{"formula": "baddeleyite-type hafnium(IV) oxide", "case": "substitutional Sc impurity at the Hf site (Sc_Hf), charge +1, spin 1, about C1 symmetry, nucleus: O with 2 Hf at 2.04 to 2.07 Å and 1 Sc at 2.16 Å, 2.56 Å from the atom with the most spin", "xc": "HSE06", "remark": "a lower, rearranged state exists", "isotropic ¹⁷O hyperfine coupling a [MHz]": -7.15, "axial ¹⁷O hyperfine coupling b (A∥ = a + 2b) [MHz]": -7.41, "quadrupole coupling eQVzz/h of ¹⁷O [MHz]": -1.51, "field-gradient asymmetry η": 0.81, "net spin on the atom (in its Voronoi cell) [electrons]": 0.087, "net s spin on the atom (in its PAW sphere) [electrons]": 0.002}